Calculated properties

When intermetallic Mg6Pt8ZnCd (Cmmm) is calculated with MACE-MPA-0 (machine-learned potential), the formation energy is -0.76 eV per atom.
We ran SCAN+rVV10 on a 2D sheet of Sc2Se3 (scandium sesquiselenide) (P-3m1) (1-layer) and found that its formation energy is -1.83 eV per atom.
When strontium calcium gallium phosphide (Sr3Ca3Ga4P8) (C2) is calculated with r²SCAN+D3(BJ) (remark: doubtful: it includes the strain energy of another functional's geometry), the formation energy is -1.05 eV per atom.
We ran optB88-vdW on Tl4Ga4S6TeSe (Cm) (remark: doubtful: it includes the strain energy of another functional's geometry) and found that its formation energy is -0.44 eV per atom.
We ran MS1 on intermetallic NbCo4Al5 (P4/mmm) (remark: doubtful: it includes the strain energy of another functional's geometry) and found that its formation energy is -0.60 eV per atom.
When a 2D sheet of W3Mo2S7Se3 (Cm) (1-layer) is calculated with rVV10, the formation energy is -0.71 eV per atom.
We ran DFT-HSE06 on Ag3BrI2 (Imm2) (remark: doubtful: it includes the strain energy of another functional's geometry) and found that its formation energy is -0.51 eV per atom.
We ran DFT-r2SCAN on ZrSnSiGeO8 (I-4m2) and found that its formation energy is -2.58 eV per atom.